DFT results

| Formula | Symmetry | System | Method | Strain energy per atom [meV per atom] | Uniaxial stress (tension positive) [GPa] |
|---|---|---|---|---|---|
| GeN4SiZn2 | No. 4 | uniaxial strain ∥ [100]: -1% | MACE-MPA-0 (machine-learned potential) | 0.907 | -2.584 |
| InO7ScSi2 | No. 5 | +3% uniaxial deformation along [010], cell otherwise fixed | MACE-MPA-0 (machine-learned potential) | 7.337 | 6.343 |
| In2Al2AsPSb2 | Pmm2 | -1.5% uniaxial strain along [100] | PET-MAD-S 1.6 (machine-learned potential) | 1.411 | -1.076 |
| BaFe2LaO6 | No. 225 | uniaxial strain ∥ [111]: -3% | SevenNet-l3i5 (machine-learned potential) | 7.062 | -6.054 |